DFT-r2SCAN run on TaTi2HfN4 (P-3m1, trigonal), no spin finished: formation energy = -1.73 eV/atom
Meep, on r2SCAN run on PdP2 (Cmce) finished: wire-grid extinction ratio at 365 nm = 36.0 dB, wire-grid transmittance at 365 nm = 64 %